Computed values

crystal & symmetry & case & method & result \\
\hline
tetragonal Al1 Fe2 Ga1 Hf2 Ir2 & No. 115 & 193Ir Mössbauer spectroscopy & DFT-r2SCAN & quadrupole splitting (Ir) -0.30 mm/s; field gradient Vzz (Ir) -1.74 ×10²¹ V/m²; field gradient's asymmetry (Ir) 0.89 \\
cubic potassium dodecahydro-closo-dodecaborate & No. 202 & at 600 K & DFT-r2SCAN & four phonon percent of heat carrying phonons scattering 38; tunnelling percent of conductivity 51 \\
tetragonal B4 Ce1 Ir4 & No. 86 & 193Ir Mössbauer spectroscopy & DFT-r2SCAN & field gradient Vzz (Ir) -11.9 ×10²¹ V/m² \\
hexagonal Ga1 Mg1 Pt1 & No. 194 & - & DFT-r2SCAN & quadrupole coupling size (Mg) 0.211 MHz; highest NQR line (Mg) 0.063 MHz; field gradient Vzz (Pt) 19.8 ×10²¹ V/m²; field gradient's asymmetry (Pt) 0.00 \\